r2SCAN meta-GGA run on Br₂ClRb [P4/mmm] finished: calculated band gap = 2.01 eV
r2SCAN meta-GGA run on CaCu₃Ni₄O₁₂ [Im3̄] finished: calculated band gap = 0.00 eV
HSE06 hybrid DFT run on LaTiSbO6 [P312] finished: calculated band gap = 4.76 eV
HSE06 hybrid DFT run on Ca₂O₆Sr [P6̄2m] finished: calculated band gap = 5.00 eV
HSE06 hybrid DFT run on CsCuLi₂S₂ [I4/mmm] finished: calculated band gap = 3.71 eV
DFT (PBE) run on GaGe₄Li₃Zn [P6₃mc] finished: calculated band gap = 0.00 eV
DD-r2SCANH with spin-orbit coupling run on YBS3 [Pna21] finished: calculated band gap = 3.67 eV
DD-RSH-CAM with spin-orbit coupling run on As₇K₃ [P1] finished: calculated band gap = 2.46 eV
HSE06 hybrid DFT run on Ruddlesden-Popper O₄Sr₂Zr finished: calculated band gap = 4.73 eV
r2SCAN meta-GGA run on AlNb₂V₄Zn [R3̄m] finished: calculated band gap = 0.00 eV
HSE06 hybrid DFT run on GdNdO₃ [Cmc2₁] (remark: 4f levels left out) finished: calculated band gap = 4.31 eV
DD-r2SCANH with spin-orbit coupling run on Tl2PdF6 [Fm-3m] finished: calculated band gap = 4.67 eV
HSE06 hybrid DFT run on In₂SeTe₂ [Imm2] finished: calculated band gap = 1.54 eV
HSE06 hybrid DFT run on AgBiF₄ [P4/mmm] finished: calculated band gap = 3.81 eV
r2SCAN+rVV10 run on BrNO₃ [P2₁2₁2₁] finished: calculated band gap = 2.47 eV
G0W0 with spin-orbit coupling run on Cs₂I₆LiSc [Fm3̄m] finished: calculated band gap = 4.18 eV
r2SCAN meta-GGA run on Cu₂LaLiO₄ [P4₂/mmc] finished: calculated band gap = 0.76 eV
HSE06 hybrid DFT run on ordered HgSe₀.₇₅S₀.₂₅ [Pm] finished: calculated band gap = 1.69 eV
HSE06 hybrid DFT run on BeNNa [P6₃/mmc] finished: calculated band gap = 2.34 eV
HSE06 hybrid DFT run on LaNO₅Sb₂ [Cm] finished: calculated band gap = 3.83 eV
HSE06 hybrid DFT run on BCl₃ [P6₃/m] finished: calculated band gap = 5.98 eV
optB86b-vdW run on InI [Cmcm] finished: calculated band gap = 1.21 eV
r2SCAN+rVV10 run on Nb2I7Br [Pc], no spin finished: calculated band gap = 0.61 eV
HSE06 hybrid DFT run on KO₁₂Se₂V₃ [P6₃] finished: calculated band gap = 4.05 eV